Simulation summary

compound  space group  system  method  height of the lowest empty d state above the conduction band bottom from one-shot GW on top of HSE06 [eV]
monoclinic CuCdO₂  No. 11  -  spin-polarised G0W0 from HSE06  1.94
rhombohedral Ti₈O₁₃  No. 148  -  spin-polarised G0W0 from HSE06  0.00
MgZn4VO6  C2/m  start: HSE06  spin-polarised G0W0 from HSE06  3.60
triclinic In₃MoO₆  No. 1  -  spin-polarised G0W0 from HSE06  2.90
monoclinic Cu₃CdMnSbO₆  No. 5  start: HSE06  spin-polarised G0W0 from HSE06  3.78
monoclinic Na₄NbO₅  No. 15  start: HSE06  spin-polarised G0W0 from HSE06  3.68
InMoO3  R3c  start: HSE06  spin-polarised G0W0 from HSE06  1.74
triclinic CuMn(CO₃)₂  No. 2  start: HSE06  spin-polarised G0W0 from HSE06  0.00